Computed values

CGaTi<sub>3</sub> (100) [P4/mbm, #127], 5.8 Å thick layer
functional: r²SCAN
surface energy γ: 2.36 J/m2

BNb<sub>2</sub>Ru<sub>6</sub> (111) [Fm-3m, #225], 9.1 Å thick layer
functional: HSE
density of states N(E) averaged over approximately E<sub>F</sub> ± 0.2 eV: 0.602 states/eV per atom

211 MAX phase AlCNb<sub>2</sub>, substitutional calcium on the niobium site (Ca<sub>Nb</sub>), 1 out of 16
functional: PET-OMat-S (machine-learned potential)
substitution energy E<sub>sub</sub>: 2.10 eV

MgTe<sub>6</sub>Zn<sub>5</sub> [P3m1, #156], substitutional gold on the zinc site (Au<sub>Zn</sub>) (site 2 of 5), 1 out of 15
functional: revTPSS
remark: doubtful
total magnetic moment per cell: 0.319 Bohr magnetons
maximum spin magnetic moment on a single atom: 0.045 Bohr magnetons

AuMg<sub>3</sub>Pd (001) [Cmcm, #63], 9.4 Å thick layer
functional: HSE
workfunction: 4.09 eV

NiSi<sub>2</sub> [Fm-3m, #225], substitutional copper on the silicon site (Cu<sub>Si</sub>), 1 out of 32
functional: HSE
remark: doubtful
density of states N(E) averaged over approximately E<sub>F</sub> ± 0.4 eV: 0.217 states/eV per atom

Fe<sub>4</sub>Hf<sub>5</sub>Ta [P4/mmm, #123]
functional: r²SCAN
c<sub>33</sub>: 278.2 GPa
c<sub>44</sub>: 86.68 GPa
isotropic Poisson ratio (VRH): 0.273
longitudinal acoustic velocity (polycrystalline average): 4.707 km s⁻¹
S-wave velocity of the polycrystalline material: 2.631 km s⁻¹
elastic-constant Debye temperature T<sub>D</sub>: 344.6 K

Ge5S2Se2Te [R3m], (11-20) surface, 5.9 Å film
functional: HSE12+SOC
computed smallest valence-to-conduction band gap at the same k-point: 1.517 eV

Ge<sub>7</sub>V<sub>10</sub> [P-31m, #162]
functional: MACE-MPA-0 (machine-learned potential)
bulk modulus K: 154 GPa

GaGe2Bi [I-42d], (110) surface, 6.4 Å film
functional: WC
remark: doubtful: it includes the strain energy of another functional's geometry
surface energy γ: 0.60 J/m2

PtS<sub>2</sub>SnTe<sub>2</sub> [P3m1, #156], substitutional arsenic on the sulfur site (As<sub>S</sub>) (site 1 of 2), 1 out of 8
functional: r2SCAN+D3(BJ)
substitution energy E<sub>sub</sub>: 0.99 eV

CaFe<sub>4</sub>La<sub>3</sub>O<sub>12</sub> [Pm, #6], neutral oxygen-site vacancy (V<sub>O</sub>) (site 7 of 8), 40 atoms per supercell, pure elements as reference
functional: r²SCAN
E<sub>f</sub>: 3.54 eV